Simulation summary

α-quartz SiO2(10-10) with 7.6 vicinal silanols per nm², recoil ejection of OH from the surface, kick along the outward normal to the group OH as a whole, which has 1 O-Si bond to the surface and whose O lies 0.01 Å below the highest atom, 1.31 nm² cell at 0 K, one trajectory after a recoil of 7.778 eV
functional: r2SCAN molecular dynamics
normal kinetic energy of OH at 5.97 fs: 5.99 eV
normal kinetic energy of OH at 13.09 fs: 3.65 eV
normal kinetic energy of OH at 21.87 fs: 2.00 eV
normal kinetic energy of OH at 33.87 fs: 1.14 eV
normal kinetic energy of OH at 48.87 fs: 0.77 eV
normal kinetic energy of OH at 66.87 fs: 0.60 eV